Simulation summary

crystal  space group  system  method  remark  result
surface reaction CH2NH2(a) → CH2(a) + NH2(a) over Si-terminated IrSi(011) (axes b < a < c)  -  -  rev-vdW-DF2  not checked against measurements  reaction energy (each species adsorbed separately) -0.44 eV
bare Co(0001)  -  S atom (in C2H5S; bonded to C, and to 3 Co of the surface) of the adsorbed product of the step EtSH → SEt* + H* (EtSH dissociates at a bond to H), coverage 1.19 per nm²  RPBE ΔSCF on r²SCAN+rVV10 geometries  not checked against measurements; the product may have lower forms  core-level S 2p3/2 binding-energy shift (relative to S bonded to H and C in gaseous EtSH, after adding the adsorbate-free surface's work function) -2.17 eV
Mg-doped InP (F-43m, 6.1×10²⁰ cm⁻³, 3.12% of In sites substituted)  -  neutral dopants in a periodic supercell, lattice constants fixed at the undoped r2SCAN+rVV10 values, without SOC  HSE06 on r²SCAN geometries  this method missed its lab check  theoretical change in the band gap (undoped host with as many holes in jellium) -0.007 eV; rise of the absorption edge (undoped host with as many holes in jellium) 0.332 eV; optical effective mass (undoped host with as many holes in jellium) 0.495 m_e; unscreened plasma energy (undoped host with as many holes in jellium) 1.31 eV
amorphous Si3N4 with 4.3 NH2 and 4.3 NH per nm²  -  full inhibitor layer of CF3COOH (bound by CF3COOH + NH2* → C2O2F3* + NH3), 1.16 nm² cell, 3.4 molecules per nm²  r²SCAN+rVV10  one patch of a glass that a learned potential made; the slab has a lower form  mean length of the O-Si bonds to the surface 1.70 Å; mean Bader charge of a molecule's largest adsorbed fragment -0.88 e; change in the cell's dipole moment from the uninhibited surface (positive if its positive end points outward) -1.35 e Å
Zr3Cu4Si2  P-62m  after r2SCAN structural relaxation  r²SCAN+SOC + Boltzmann transport with a constant mean free path  not checked against measurements  transverse orbital magnetoresistance Δρ/ρ (averaged over three axes, with field times mean free path at 100 T nm) 2.4 %; transverse orbital magnetoresistance Δρ/ρ (averaged over three axes, with field times mean free path at 1000 T nm) 75 %; longitudinal orbital magnetoresistance Δρ/ρ (averaged over three axes, with field times mean free path at 100 T nm) 0.90 %; longitudinal orbital magnetoresistance Δρ/ρ (averaged over three axes, with field times mean free path at 1000 T nm) 14 %
zinc-blende InP  F-43m  interstitial H, charge -1  hybrid DFT (HSE06)  rough, as an atom is too loosely held to be harmonic; rough, as it relaxed to another structure than r2SCAN's; that move may be an artifact of one k-point  stretching force constant between H and P (the 5th to 6th nearest P) 0.8 eV/Å²
tetragonal (P42/nmc) Hf0.5Zr0.5O2 with Ga on 6.25% of the cation sites and F on 3.12% of the anion sites  -  stress-free, one quasi-random Hf15Zr15Ga2O62F2 cell  DFT (r2SCAN)  not checked against measurements  shortest edge of the pseudocubic cell 5.075 Å; middle edge of the pseudocubic cell 5.079 Å; longest edge of the pseudocubic cell 5.226 Å
the aqueous cleavage of the Ge-Si bond of GeH(GeH3)(SiH3)-SiH3 (a cluster model of SiGe) by HF2⁻  -  3 further explicit waters, etchant at 1 mol/L, direct path with no adduct  LC-ωPBE-D3(BJ)/SMD//B3LYP-D4  this method missed its lab check; the change with temperature is unreliable; ωB97M-V's barriers for Ge and SiGe are far above those from measured etch rates  log10 of the Eyring rate per bond in s⁻¹ (80 °C, 1 mol/L of etchant) -15.5
MoCl5  P-1  -  rev-vdW-DF2  has imaginary modes; open d shells are described poorly without a U; only collinear orders in a small cell were searched  net magnetic moment per formula unit 1 μB; largest atomic moment 0.82 μB
a-InGaZnO (In:Ga:Zn = 2:1:1)  -  In atom (bonded to 5 O; 3.90 Å from the defect) at an O vacancy holding two H (charge 0; as two H on metals; the missing O was bonded to 1 In, 1 Ga and 2 Zn; nearest metals In at 1.9 Å, Ga at 2.0 Å, Zn at 2.1 Å, Zn at 2.2 Å and Zn at 3.6 Å)  LAK on r²SCAN geometries  such values missed their lab check, which had only other elements; a learned potential made the glass  quadrupole coupling C_Q of ¹¹⁵In -284 MHz
interstitial hydrogen near the interface between amorphous HfO2 and the underlying amorphous In2O3  -  depth of 0.5 Å in amorphous HfO2 from interface 2, 1 O neighbor(s) in charge state +1, 2 In neighbor(s) in charge state -1, EF = E_VBM of a-In2O3, referenced to molecular H2  hybrid DFT (HSE06)  one site in one model; not checked against measurements  formation energy (charge 0) 2.59 eV
ring-C5 adsorbed on Rh(111)  -  ring-C5: a ring of bare carbon atoms  optB88-vdW//rev-vdW-DF2  the same calculation in rev-vdW-DF2 missed its lab check  formation energy (against CH4(g) and H2(g)) 10.38 eV
reaction iPr-amd* → CH3CH(CH2)NC(CH3)NCH(CH3)CH3* + H* on Al-terminated θ-CuAl2(001)  -  iPr-amd: N,N'-diisopropylacetamidinate  harmonic transition-state theory on optB88-vdW//rev-vdW-DF2  the same calculation in rev-vdW-DF2 missed its lab check on barriers  log10 of the forward rate constant in s⁻¹ (200 °C) -1.3; log10 of the forward rate constant in s⁻¹ (300 °C) 1.1; log10 of the forward rate constant in s⁻¹ (400 °C) 2.8; log10 of the backward rate constant in s⁻¹ (300 °C, per site at unit coverages) 1.6
amorphous Ga-Zn oxide (Ga:Zn = 1:2)  -  O atom (bonded to 2 Ga and 2 Zn; 3.18 Å from the defect) at an O vacancy holding two H (charge +2; as one H on metal and a hydroxyl; the missing O was bonded to 2 Ga and 1 Zn; nearest metals Ga at 1.8 Å, Ga at 1.9 Å, Zn at 2.3 Å, Zn at 2.7 Å and Zn at 3.6 Å)  DFT (r2SCAN)  not checked against measurements; a learned potential made the glass; without the cell's charged background, about 0.2 eV higher per unit of positive charge; with the core hole its sign may differ  initial-state O 1s binding-energy shift (relative to its element's mean in the defect-free film) 0.40 eV; initial-state O 1s binding-energy shift (relative to the same atom without the defect) 0.15 eV
α-cristobalite SiO2(101) with 4.9 single silanols per nm²  -  C atom (in a molecule with no bond to the surface; bonded to H, O and C) of intact adsorbed benzaldehyde, coverage 0.61 per nm²  r²SCAN+rVV10  -  bond length C-H 1.10 Å; bond length C-O 1.23 Å; bond length C-C 1.45 Å; height above the adsorbate-free surface's top heavy atom 1.8 Å
gaseous CFI2  -  name: fluorodiiodomethyl radical  PBE0-D3(BJ)//ωB97X-D3(BJ)  -  adiabatic ionization energy 7.71 eV